tetragonal NiTa (space group P4/nmm, no. 129); vdW-DF2; theoretical energy gap: 0.00 eV
orthorhombic ZnBaCl4 (space group Pbcn, no. 60), (001)-oriented surface, 10.2 Å thick film; HSE06 hybrid DFT; theoretical energy gap: 6.20 eV
hexagonal In2ZnMg6 (space group P-62m, no. 189), (10-10)-oriented surface, 14.0 Å thick film; HSE06 hybrid DFT; theoretical energy gap: 0.00 eV
rhombohedral BaSiF6 (barium hexafluorosilicate) (space group R-3m, no. 166), (11-20)-oriented surface, 7.2 Å thick film; HSE06 hybrid DFT; theoretical energy gap: 9.17 eV
rhombohedral Ni6W7 (space group R-3m, no. 166), (10-11)-oriented surface, 8.1 Å thick film; HSE06 hybrid DFT; theoretical energy gap: 0.00 eV
hexagonal InAuZr (space group P-62m, no. 189), (10-10)-oriented surface, 18.7 Å thick film; r2SCAN meta-GGA; theoretical energy gap: 0.00 eV
K2MnHgCl6 (space group P-1); HSE06 hybrid DFT (remark: not the ground state; doubtful: the cells may differ in a second way, such as a distortion that only some of them made, so their differences needn't come from the stated change); theoretical energy gap: 2.53 eV
ZrIrP (space group P-62m), (10-10) surface, 22.1 Å film; r2SCAN meta-GGA; theoretical energy gap: 0.00 eV
orthorhombic KO (potassium peroxide) (space group Cmce, no. 64), (110)-oriented surface, 4.8 Å thick film; HSE06 hybrid DFT; theoretical energy gap: 2.26 eV
cubic AlCaF6 (space group Fm-3m, no. 225); r²SCAN-L; theoretical energy gap: 0.00 eV
orthorhombic CuSc2Y (space group Cmcm, no. 63), (110)-oriented surface, 4.2 Å thick film; mBEEF; theoretical energy gap: 0.00 eV
rhombohedral ordered GeSe0.5Te0.5 (space group R3m, no. 160), (11-20)-oriented surface, 8.2 Å thick film; HSE06 hybrid DFT; theoretical energy gap: 1.25 eV
orthorhombic Mo6Nb5Ta (space group Immm, no. 71), (001)-oriented surface, 13.5 Å thick film; vdW-DF3-opt1; theoretical energy gap: 0.00 eV
Au5Zn2Al2 (space group C2/m), (001) surface, 5.2 Å film; HSE06 hybrid DFT; theoretical energy gap: 0.00 eV
paramontroseite vanadium dioxide (space group Pnma, no. 62); LDA+U; theoretical energy gap: 0.00 eV [experimental value: VO2 (phase not stated): optical gap 0.6 eV (threshold of d-d transitions, semiconducting phase, optical absorption)]
tetragonal Na2KCsSeTe (space group P4mm, no. 99); HSE06 hybrid DFT; theoretical energy gap: 2.91 eV
UNI (space group P4/nmm); r²SCAN+D3(BJ) (remark: doubtful); theoretical energy gap: 0.00 eV
orthorhombic SnCo2Zr2 (space group Cmmm, no. 65), (110)-oriented surface, 3.7 Å thick film; DFT (PBEsol); theoretical energy gap: 0.00 eV
monoclinic AlGa4N3P2 (space group C2, no. 5), (100)-oriented surface, 3.8 Å thick film; vdW-DF3-opt2 (remark: doubtful: the gap is so narrow that the bands may be crossed or inverted); theoretical energy gap: 0.10 eV
monoclinic Al4CuPtSr2 (space group Pm, no. 6); HSE06 hybrid DFT; theoretical energy gap: 0.00 eV
orthorhombic HfEuS3 (space group Pnma, no. 62), (001)-oriented surface, 12.9 Å thick film; HSE06 hybrid DFT; theoretical energy gap: 1.34 eV
Hf3RuPd2, (110) film, about 9 Å thick, with Rh for the outermost Pd; HSE06 hybrid DFT; theoretical energy gap: 0.00 eV
monoclinic Al7Ga2W2 (space group C2/m, no. 12), (010)-oriented surface, 12.2 Å thick film; DFT (PBEsol); theoretical energy gap: 0.00 eV
WSi2C3 (space group I-4m2); rMS-RPBEl; theoretical energy gap: 0.00 eV
tetragonal TaGeSb (space group P4/nmm, no. 129), (100)-oriented surface, 9.3 Å thick film; r2SCAN meta-GGA; theoretical energy gap: 0.00 eV
rhombohedral CuAg2Co (space group R3m, no. 160), (11-20)-oriented surface, 5.4 Å thick film; PBEsol+DMFT; theoretical energy gap: 0.00 eV
La6NiSn2 (space group Fm-3m), (111) surface, 17.6 Å film; DFT-LDA; theoretical energy gap: 0.00 eV
SnHgSe2 (space group R3m); HSE06@PBE; theoretical energy gap: 0.56 eV
AlInSe2 (space group Cm); r²SCAN+D3(BJ); theoretical energy gap: 1.57 eV
NiAs-type titanium monoselenide, (11-20)-oriented surface, 10.1 Å thick film; HSE06 hybrid DFT; theoretical energy gap: 0.00 eV
orthorhombic W2Si (space group Fddd, no. 70), (010)-oriented surface, 8.4 Å thick film; DFT (PBEsol); theoretical energy gap: 0.00 eV
tetragonal AuPd3Fe2 (space group P4/mmm, no. 123), (110)-oriented surface, 5.8 Å thick film; DFT-LDA; theoretical energy gap: 0.00 eV